Computed values

Formula  Case  Functional  Remark  Infrared band strength per cell for out-of-plane polarisation [km/mol]
(101)-oriented alpha-cristobalite SiO2 with 4.9 Q3 Si-OH surface sites per nm²  band of the torsion of OH bonded to Si (one mode per cell) at the reacting site before the step Hf-O-H* + InMe3 → Hf-O-InMe2* + CH4 (earlier: HfCl4 binds at O-H and loses Cl as HCl, then H2O replaces the grafted group's Cl with OH, releasing HCl (three times)), cell area 1.6 nm²  r²SCAN+rVV10  not checked against measurements  24